| compound | case | functional | remark | log10 of the rate constant from the adsorbed state in s⁻¹ at 400 °C |
|---|---|---|---|---|
| OH-terminated amorphous SiO<sub>2</sub> (4.1 OH nm⁻²) | reaction O-[C8H11O2Si]* + MoO2Cl2 → O-MoOCl2(O[C8H11O2Si])* at a full inhibitor layer of trimethoxy(phenyl)silane (bound by SiPh(OMe)3 + H* → SiC8H11O2* + CH4O; 2.1 per nm²), less one molecule per cell,, supercell area 1.45 nm², p<sub>gas</sub> = 10 Pa | transition-state theory on optB88-vdW//r2SCAN+rVV10 | not checked against measurements; one patch of a glass that a learned potential made; the reference layer relaxed to a lower form; the slab has a lower form; with estimated vibrations | -1.2 |